Sb2SSeI2 (space group Pmn21), neutral S vacancy, 24-atom cell / PBE+D3(BJ) / average outward displacement of the defect's nearest neighbors -0.167 Å / maximum host-atom displacement 0.479 Å
beta-GaS (space group P6₃/mmc), ultrathin sheet, 2-layer slab / optB86b-vdW / calculated min. direct gap 2.124 eV; vs observed: bulk GaS (hexagonal, P63/mmc): smallest direct gap 3.05 eV
Sn₃Pb₅S₂Se₂Te₄ (space group P1) / MACE-MPA-0 (machine-learned potential) / isotropic shear modulus μ (Hill approximation) 15.21 GPa / aggregate Young's modulus Y (VRH) 39.33 GPa / highest Γ-point phonon frequency of the simulation cell 167.2 cm⁻¹ / mixing energy relative to Pb₄SSeTe₂ and Sn₄SSeTe₂ in the C2/m structure 2.682 meV atom⁻¹ / Poisson's ratio from the Hill-averaged bulk and shear moduli 0.293 / polycrystalline longitudinal sound velocity 2.721 km/s
Li4SSe (space group R-3m) / PBE (remark: without LO-TO splitting) / highest phonon wavenumber at q = 0 (without LO–TO splitting) 401 cm⁻¹
WMo (010) surface (space group Cmmm), 6.7-Å-thick slab / PBEsol / E_surf 3.41 J/m²
SnGeS2Se2 (space group Cm), sheet, 1 layer / HSE06@PBE / ionization energy 6.35 eV
TaWCo₄ (space group P6̄m2), Fe on the Co site (site 3 of 3), 12.5% Fe-doped / WC / electronic DOS in a window of about ±0.4 eV centered on the Fermi energy 1.344 states/eV per atom / spin polarization near the Fermi level 1.60 % / net spin magnetic moment per cell 1.79 μ_B / largest atomic spin magnetic moment 1.336 μ_B
SrLaI4 (space group C2/c) / PBEsol (remark: doubtful) / electronic DOS in a window of about ±0.4 eV centered on the Fermi energy 0.255 states/eV per atom
Cu₃In₂AlO₆ (100) surface (space group C2/m), 7.0-Å-thick slab / SCAN / calculated min. direct gap 0.361 eV
Mg₂Br₃I (space group P3m1), Au on the Mg site (next to 6 Br), substitution level 1/8 / PBE0 / calculated largest spacing between adjacent energy levels near the Fermi level 2.933 eV / calculated energy gap between occupied and unoccupied states 0.536 eV / net spin magnetic moment per cell 1 μ_B / largest atomic spin magnetic moment 0.351 μ_B
Ti₂HfCN₂ (101̄0) surface (space group P3̄m1), 10.6-Å-thick slab / WC / vacuum work function 3.65 eV
Hg₂SO₄ (space group P2/c) / r²SCAN+D3(BJ) / reciprocal of the direction-averaged inverse hole effective mass 0.512 m_e
Hf3ZrSSe7 (space group Cm), sheet, 1 layer / PBE / conduction band minimum below the vacuum level 5.20 eV
In₂SbBi (010) surface (space group P2₁/m), 9.7-Å-thick slab / PBEsol / calculated E_g 0.00 eV
SnSi₄Ge₅ (space group Cm), neutral Sn on the Si site (site 4 of 4), 30-atom supercell / r2SCAN / average outward displacement of the defect's nearest neighbors 0.173 Å / maximum host-atom displacement 0.178 Å
Ba₂MnO₃ (001) surface (space group C2/c), 19.0-Å-thick slab / PBE (remark: not the ground state) / ionization energy 2.17 eV
Pb5CdTe6 (space group P-1) / PBE / cell length a 4.596 Å / lattice parameter b 7.955 Å / c 12.14 Å
Cu₃TaSe₂S₂ (space group Cmm2) / LDA / calculated E_g 1.64 eV
α-CsCl (110) surface, 14.4-Å-thick slab / revPBE / ionization energy 5.31 eV; vs observed: CsCl (Pm-3m): ionisation energy 7.71 eV (photoelectric threshold)
Ti₂Co₃Al₃ (space group R3m) / PET-OMat-S (machine-learned potential) / lowest zone-centre optic mode frequency (negative when imaginary) 35.60 cm⁻¹
YInGe₂O₇ (space group C2) / MACE-MPA-0 (machine-learned potential) / isotropic shear modulus μ (Hill approximation) 43.14 GPa / aggregate Young's modulus Y (VRH) 115.6 GPa / highest Γ-point phonon frequency of the simulation cell 833.8 cm⁻¹
AlCl3 (space group C2/m) / optB88-vdW / CBM effective mass 1.00 m_e
Al₃InB₂N₆ (space group P1) / PBEsol / calculated largest spacing between adjacent energy levels near the Fermi level 3.137 eV / calculated energy gap between occupied and unoccupied states 3.137 eV
HfSnS₂Se₂ (space group Pm), ultrathin sheet, 2-layer slab / LDA (remark: doubtful) / vacuum work function 6.15 eV